Calculated properties

Ta3Se4 (P63/m)
functional: r²SCAN
elongation ratio of the Wulff shape: 1.32
flatness of the equilibrium crystal shape: 1
Wulff area ratio A_{hkl}/A_total for the dominant form: 47 %
Wulff-averaged surface energy: 0.68 J m-2
5 nm particle formation energy: -0.721 eV per atom
Wulff crystal sphericity: 0.93